DFT results

transition-state theory on r²SCAN+rVV10 (no better than guessing on published processes) predicts that the initial uptake of bis(cyclopentadienyl)ruthenium with no inhibitor on TiN(111), with a full layer of NH in the places of the next N versus amorphous SiO2 with 4.1 OH per nm² (p_precursor = 10 Pa) (remark: this method missed its lab check on sticking probabilities; first steps on ideal surfaces, not a film's selectivity; one patch of a glass that a learned potential made; the slab has a lower form; this approach missed its lab check on selectivity) has a log10 of the adsorption rate ratio NH-covered TiN/SiO2 at 150 °C of -14.1, a log10 of the adsorption rate ratio NH-covered TiN/SiO2 at 250 °C of -12.1 and a log10 of the adsorption rate ratio NH-covered TiN/SiO2 at 350 °C of -10.7.